Simulation summary

MnIr2 [P-3m1]
functional: r²SCAN
formation enthalpy: -0.26 eV per atom

BiF3Sc2 [P2/m]
functional: r²SCAN+rVV10
formation enthalpy: -3.10 eV per atom

HoSnTi3 [I4/mmm]
functional: r²SCAN
formation enthalpy: -0.35 eV per atom

CFe2Ho2Sn2 [C2/m], spin-unpolarized
functional: r²SCAN
formation enthalpy: -0.30 eV per atom

BN5Sc4 [P2_1]
functional: r²SCAN
formation enthalpy: -1.92 eV per atom

PtWCl6 [P-1]
functional: r²SCAN+rVV10
formation enthalpy: -0.92 eV per atom

NiO2 [Pnnm]
functional: r²SCAN
formation enthalpy: -0.79 eV per atom

GeSc2Sn [P6_3/mmc]
functional: r²SCAN
formation enthalpy: -0.64 eV per atom

BiIr4Sb3Sc3Zr [P-43m]
functional: r²SCAN
formation enthalpy: -0.93 eV per atom

Al5PSb4 [I-4]
functional: r²SCAN+rVV10
formation enthalpy: -0.32 eV per atom

TiCo8 [I4/mmm]
functional: r²SCAN
formation enthalpy: -0.05 eV per atom

MnFeAl2Rh4O12 [P-6m2]
functional: r²SCAN+U
formation enthalpy: -1.76 eV per atom

AsBaNSn2 [P3m1]
functional: r²SCAN
formation enthalpy: -0.30 eV per atom

In3Na [C2/m]
functional: r²SCAN
formation enthalpy: -0.21 eV per atom

Ag2BGaO4 [P2_1/c]
functional: r²SCAN
formation enthalpy: -1.49 eV per atom

La3MoO6 [P-1]
functional: r²SCAN
formation enthalpy: -3.23 eV per atom